First-principles data

Q: What does r2SCAN meta-GGA give for Zr<sub>2</sub>O (space group P4<sub>2</sub>/mnm)?
A: The density of states N(E) averaged over approximately E<sub>F</sub> ± 0.2 eV is 0.460 states/eV per atom.

Q: What does r2SCAN meta-GGA give for Ga<sub>2</sub>Si<sub>2</sub>O<sub>7</sub> (space group C2/m) (ε_[001] = -3.6%, uniaxial)?
A: The average volume per atom is 10 Å^3/atom.